First-principles data

Task: estimate the r2SCAN+rVV10 result for SiMe3Cl adsorbed on fluorinated bixbyite Y2O3(111), with 9.3 F per nm² (0.52 intact molecules per nm²) (remark: one of several forms of this termination; at best metastable, as a reacted form is lower in r2SCAN+rVV10).
Answer: shortest bond from adsorbate Cl to surface Y 2.97 angstrom and largest change in Si-Cl bond length on adsorption 0.047 angstrom